DFT results

monolayer MoS<sub>2</sub> with 5.7 O per nm² added, recoil ejection of SO3 from the surface, kick along the outward normal to the group SO3 as a whole with ligands that it shared with its neighbours, which has 1 S-Mo, 1 S-O and 1 O-Mo bonds to the surface and whose S lies 1.18 Å below the highest atom, 1.40 nm² cell at 0 K by r2SCAN molecular dynamics (remark: not checked against measurements) → est. post-escape outward K.E. of SO<sub>3</sub> (recoil energy 4.912 eV) 1.10 eV, est. post-escape outward K.E. of SO<sub>3</sub> (recoil energy 8.186 eV) 4.41 eV